1. gaseous HfMe(OMe), name: methoxo(methyl)hafnium: ωB97M-V//ωB97X-D3(BJ) Hf 5d share of the extra electron's orbital in the relaxed anion 92 %, share of the extra electron's orbital in the relaxed anion that lies outside the free atoms' occupied shells 7 %, root-mean-square radius of the extra electron's orbital in the relaxed anion 1.7 Å
2. gaseous Hf(MeCp)(NMe2)2, name: bis(dimethylamido)(methylcyclopentadienyl)hafnium: ωB97M-V//ωB97X-D3(BJ) (remark: more diffuse functions might bind the anion more) Hf 5d share of the extra electron's orbital in the relaxed anion 55 %, Hf 6s share of the extra electron's orbital in the relaxed anion 22 %, C 2p share of the extra electron's orbital in the relaxed anion 14 %, share of the extra electron's orbital in the relaxed anion that lies outside the free atoms' occupied shells 5 %, root-mean-square radius of the extra electron's orbital in the relaxed anion 2.4 Å
3. gaseous HfCl3(dmp), name: trichloro(3-dimethylaminopropyl)hafnium: ωB97M-V//ωB97X-D3(BJ) Hf 5d share of the extra electron's orbital in the relaxed anion 66 %, Hf 6s share of the extra electron's orbital in the relaxed anion 11 %, Cl 3p share of the extra electron's orbital in the relaxed anion 8 %, share of the extra electron's orbital in the relaxed anion that lies outside the free atoms' occupied shells 11 %, root-mean-square radius of the extra electron's orbital in the relaxed anion 1.8 Å
4. gaseous HfCl2(NEt2), name: dichloro(diethylamido)hafnium: ωB97M-V//ωB97X-D3(BJ) Hf 5d share of the extra electron's orbital in the relaxed anion 48 %, Hf 6s share of the extra electron's orbital in the relaxed anion 44 %, share of the extra electron's orbital in the relaxed anion that lies outside the free atoms' occupied shells 6 %, root-mean-square radius of the extra electron's orbital in the relaxed anion 2.1 Å
5. gaseous HfCp, name: (cyclopentadienyl)hafnium: ωB97M-V//ωB97X-D3(BJ) (remark: more diffuse functions might bind the anion more) Hf 5d share of the extra electron's orbital in the relaxed anion 80 %, C 2p share of the extra electron's orbital in the relaxed anion 16 %, share of the extra electron's orbital in the relaxed anion that lies outside the free atoms' occupied shells 4 %, root-mean-square radius of the extra electron's orbital in the relaxed anion 1.8 Å
6. gaseous HfCl2(OMe), name: dichloro(methoxo)hafnium: ωB97M-V//ωB97X-D3(BJ) Hf 5d share of the extra electron's orbital in the relaxed anion 47 %, Hf 6s share of the extra electron's orbital in the relaxed anion 45 %, share of the extra electron's orbital in the relaxed anion that lies outside the free atoms' occupied shells 7 %, root-mean-square radius of the extra electron's orbital in the relaxed anion 2.1 Å